compound, system, theory, remark, "lg θeq for molecular adsorption at 400 °C, with no reactions considered"
amorphous SiO2 with 4.1 OH per nm², "MoO2Cl2 adsorbed on a full inhibitor layer of butyl(dimethylamino)dimethylsilane (bound by SiMe2(nBu)(NMe2) + H* → SiC6H15* + C2H7N; 2.1 per nm²), less one molecule per cell,, 1.45 nm² cell, gas at 10 Pa", transition-state theory on ωB97M-V//r²SCAN+rVV10, not checked against measurements; one patch of a glass that a learned potential made; the slab has a lower form; with estimated vibrations, -8.3